Within DFT (r2SCAN), SnZr5 (P-62m, no. 189) is found to have a g(EF) of 1.10 per eV per atom.

U3PbCs3Se8 (R-3m, no. 166) was studied in r2SCAN+rVV10, where its volume magnetization μ0M equals 0.15 T and its spin polarization at the Fermi level equals 100 %.

Within DFT (r2SCAN), Y5Co2Bi (I4/mcm) (remark: metallic, and in good metals electrons carry most of the heat) is found to have a bulk modulus divided by modulus of rigidity of 2.25, a longitudinal speed of sound of 3.76 km s⁻¹, a transverse elastic wave velocity vt of 1.98 km s⁻¹, a mean acoustic wave velocity of 2.22 km s⁻¹, a θD of 225 K and a minimum lattice thermal conductivity κ_min of 0.50 W/m·K.

Y6C2OS3 (C2/m, no. 12) was studied in DFT (r2SCAN), where its C46 equals 15.5 GPa.

Within DFT (r2SCAN), Co2FeGa (P4/mmm) is found to have a gallium 4p occupation number per atom of 2.6 and a Ga 4p-band center vs. EF (occupied states) of -4.51 eV.

Ir3MgB (R-3m, no. 166) was studied in DFT (r2SCAN), where its ħω_p (intraband, unscreened) equals 3.86 eV, its lowest unscreened intraband plasma energy over electric-field directions equals 3.51 eV, its lowest bulk plasmon energy equals 23.81 eV, its plasmonic FOM (−Re ε/Im ε) at 633 nm equals 0.28, its opaque-surface solar absorptance α_sol equals 40 % and its daylight transmittance of a 10 nm film equals 26 %.

Within r2SCAN+rVV10, CdPb2O2I2 (C2/m, no. 12) is found to have an in-plane electron mass of 0.37 m_0, a m*_DOS (electrons) of 1.0 m_0, a Nc at room temperature of 2.6e+19 cm⁻³, an energy offset of the second conduction band from the first of 0.52 eV, an effective mass of holes of 1.3 m_0 and a hole mass mh along the layers of 1.2 m_0.

Within r2SCAN+rVV10, C8H5NiS5 (P2_1, no. 4) is found to have a m*_DOS (electrons) of 9.3 m_0, a Nc at room temperature of 7.1e+20 cm⁻³, an energy separation to the next conduction band of the same spin of 0.00 eV, an effective mass of holes of 7.4 m_0, a hole DOS effective mass of 7.8 m_0 and an effective density of states in the valence band at room temperature of 5.5e+20 cm⁻³.

Ru2Y2Si2B (C2/m, no. 12) was studied in DFT (r2SCAN), where its yttrium electric field gradient (Vzz) equals -1.63 ×10²¹ V/m², its asymmetry parameter η of the Y EFG tensor equals 0.17, its ruthenium electric field gradient (Vzz) equals 1.79 ×10²¹ V/m², its asymmetry parameter η of the Ru EFG tensor equals 0.69, its abs(CQ) for Ru equals 19.9 MHz and its highest-frequency Ru NQR line equals 5.54 MHz.

Within r2SCAN+rVV10, Tl3LiCl6 (P2_1/c, no. 14) is found to have a dNN(Li–Cl) of 2.53 angstrom and a dNN(Tl–Cl) of 2.59 angstrom.

In3AgSr3 (C2/m, no. 12) was studied in DFT (r2SCAN), where its Sr 4d partial density of states at the Fermi level per eV per Sr atom equals 0.50, its Ag 4d partial density of states at the Fermi level per eV per Ag atom equals 0.064, its In 5s partial density of states at the Fermi level per eV per In atom equals 0.035 and its In 5p partial density of states at the Fermi level per eV per In atom equals 0.81.

AgY2Si3 (Imm2, no. 44) was studied in DFT (r2SCAN), where its silver electric field gradient (Vzz) equals 5.88 ×10²¹ V/m² and its asymmetry parameter η of the Ag EFG tensor equals 0.40.